Simulation summary

1. barium silver arsenide (BaAg$_{2}$As$_{2}$) in I4/mmm, uniaxial [001] strain of +1.6%: MS-B86bl reflectivity R(λ = 589 nm) 37.62 %, refractive index at 589 nm 2.624, extinction coefficient at 589 nm 1.922, refractive index at 193 nm 1.373, extinction coefficient at 193 nm 1.779
2. gamma-PbGe$_{4}$O$_{9}$: GW (G0W0@r2SCAN) theoretical min. direct gap 5.540 eV